{"formula": "diamond cubic silicon", "case": "Sb substitutional adjacent to the Si self-interstitial, net spin 1 μB at charge 0 and 0 μB at charge -1", "xc": "DD-r2SCAN", "remark": "it has rearranged away from the named sites; such values missed their lab check", "vertical emission energy for radiative electron capture at charge state 0 [eV]": 0.30, "E_opt (vertical), electron photoionization to the conduction band from charge -1 [eV]": 0.38, "vertical emission energy for radiative capture of a hole by the defect in charge state -1 [eV]": 0.77, "E_abs for hole photoemission to the valence band from q = 0 (vertical) [eV]": 0.85}